Simulation summary

compound & symmetry & case & functional & result \\
\hline
ZnO (zinc oxide) & - & Cu$_\text{Zn}$-H$_\text{i}$ associate, charge 0, atom: Zn with 4 O at 1.96 to 1.99 Å and 1 Cu at 2.67 Å, 2.7 Å from the defect & r2SCAN & ground-state partial charge on zinc from Bader analysis 1.26 e; Bader charge difference Δq of Zn (defective minus pristine crystal) -0.01 e \\
InGaZnO4 & P2/m & vacancy of O next to a vacancy of Zn, Ga and Zn ordered in rows, charge 0, on the O site with 2 Ga at 1.88 to 2.15 Å and 2 Zn at 1.97 Å & r2SCAN & Zn Bader charge (one atom, 4.1 Å from the defect center) 1.33 e; O Bader charge (mean of 2 atoms, 4.2 Å from defect centre) -1.30 e \\